TiSiC2(11-20) surface [P3m1], film thickness 9.7 Å
functional: PET-MAD-S 1.6 (machine-learned potential)
E_surf: 2.12 J m-2

NiRuSi2(001) surface [P21], film thickness 9.1 Å
functional: PET-OMat-S+D3(BJ) (machine-learned potential)
E_surf: 2.58 J m-2